Task: estimate the HSE06 result for beta-Fe$_2$O$_5$P.
Answer: theoretical band gap 0.0 eV

Task: estimate the r2SCAN result for LiBaAlF6 in P-31c.
Answer: density 3.77 g/cm³, energy above competing phases 24 meV/atom and cohesive energy 5.24 eV/atom

Q: What does r2SCAN give for Ta$_2$LuB$_6$ in P6/mmm?
A: The net magnetic moment is 0.0 μB per atom.

Q: What does r2SCAN give for HSiBO$_3$ in R3?
A: The net magnetic moment is 0.0 μB per atom.

Task: estimate the PBE result for CaB2O4 in Ama2.
Answer: net magnetic moment 0.0 μB per atom

Q: What does r2SCAN give for Mn$_3$Zr$_2$P in P6$_3$/mmc?
A: The largest atomic moment is 3.02 μB, the magnetisation is 0.00 T, the size of the spin polarisation at Fermi level is 0.0 % and the lead of parallel spins over the best other order is -63 meV per magnetic atom.

Q: What does PBE give for Ce$_3$Sb in Pm$\bar{3}$m?
A: The density is 8.32 g/cm³, the energy above competing phases is -7 meV/atom, the cohesive energy is 4.52 eV/atom and the states at Fermi level is 2.45 per eV per atom.

Q: What does r2SCAN give for AlAgCs$_2$F$_6$ in P4/mmm?
A: The volume is 17 Å³ per atom.

Task: estimate the HSE06 result for K2BaMo2O8 in R-3m.
Answer: theoretical band gap 6.0 eV

Q: What does PBEsol give for CuLi$_2$F$_4$ in P2$_1$/c?
A: The width of the frontier d band is 0.38 eV, the strongest hopping in the frontier d bands is 0.032 eV, the dimensions in which the strong hoppings join the ions is 3 and the spread of the frontier d orbitals' levels is 0.00 eV.

Task: estimate the r2SCAN result for NiCaGe$_3$ in I4mm.
Answer: net magnetic moment 0.0 μB per atom

Q: What does r2SCAN+U give for V$_3$Cs$_4$F$_{10}$ in C2/m?
A: The net magnetic moment is 0.0 μB per atom.

Task: estimate the r2SCAN+rVV10 result for WO$_2$I$_2$ in Pnma.
Answer: volume 25 Å³ per atom

Experiment gives SbSeI (Pnma) a density of 5.88 g/cm³ (298 K, X-ray).
Q: What does r2SCAN give for SbSeI in I4$_1$md?
A: The density is 5.11 g/cm³, the energy above competing phases is 37 meV/atom and the cohesive energy is 2.43 eV/atom.

Task: estimate the r2SCAN result for AuCoCl$_3$ in R$\bar{3}$c.
Answer: density 5.93 g/cm³, energy above competing phases 167 meV/atom and cohesive energy 2.98 eV/atom

Task: estimate the r2SCAN+rVV10 result for Cs$_5$I$_4$Br in I4/m.
Answer: volume 55 Å³ per atom